DFT results

rhombohedral Au4SiP [R-3m] | r2SCAN+SOC | formation energy: 0.1 eV/atom
monoclinic Ti3C2 [C2/m] | optB86b-vdW (remark: doubtful: it includes the strain energy of another functional's geometry) | formation energy: -0.9 eV/atom
Mg2TiSn [P4/mmm] | vdW-DF3-opt2 | formation energy: -0.2 eV/atom
trigonal TaNi2P2 [P-3m1] | r2SCAN | formation energy: -0.7 eV/atom